Simulation summary

With PBEsol, we obtain for AlPd2TiSr (I-4m2, #119) (in the unit cell of SrScPd2Al) a density of states N(E) averaged over approximately EF ± 0.2 eV of 1.234 states/eV per atom, an orientationally averaged unscreened plasma frequency of 2.748 eV, a Drude ħω_p (ab-plane component) of 3.120 eV, a ħω_p,c of 1.785 eV, an orientation-averaged ρλ product of 15.59 10⁻¹⁶ Ω m² and a basal-plane ρλ of 12.43 10⁻¹⁶ Ω m².

Calculations on SrLaNO (R3m) with r²SCAN (remark: doubtful) yield a harmonic mean of the directional hole effective masses of 1.766 m0.

Calculations on TiV2Ga3 (Cmmm) (+1.2% uniaxial strain along [010]) with r²SCAN yield a cell parameter a of 3.766 Å, a unit-cell parameter b of 11.44 Å, a c-axis length of 3.985 Å, a ρ of 6.945 g/cm³, an average distance from each atom to its closest neighbor of 2.649 Å and a distance from gallium to the closest atom in its first coordination shell of 2.657 Å.

Calculations on Zn3Rh2La (P6/mmm, #191) with SevenNet-l3i5 (machine-learned potential) yield a second-order elastic constant C44 of 49.64 GPa, a Poisson's ratio (Voigt–Reuss–Hill average) of 0.435, a vL (polycrystal) of 4.086 km s⁻¹, a transverse elastic wave velocity in the polycrystal of 1.388 km s⁻¹ and an elastic-constant Debye temperature TD of 179.0 K.